* Ga₂Al₂NAs₃ [C2]: DFT-r2SCAN (remark: doubtful: it includes the strain energy of another functional's geometry) formation energy referenced to the I4̄2m phases of Ga₄NAs₃ and Al₄NAs₃ -2.301 meV atom⁻¹